DFT results

- orthorhombic Mg2Cd5Te7 (Imm2, no. 44): vdW-DF2 atomic volume 38 Å^3/atom
- Ga2Al2As3Bi (R3m): DFT (r2SCAN) atomic volume 25 Å^3/atom
- tetragonal TiTa2Al4 (I4/mmm, no. 139): DFT-PBEsol C44 90.98 GPa, polycrystalline Poisson's ratio ν (Hill average) 0.231, longitudinal sound speed in the polycrystalline material 5.942 km s⁻¹, polycrystalline transverse sound velocity 3.515 km s⁻¹, elastic Debye temperature θD 452.5 K
- rhombohedral AlGaSnI6 (R3, no. 146): DFT (LDA) min. optical phonon freq. at Γ (imag. as negative) 29.53 cm⁻¹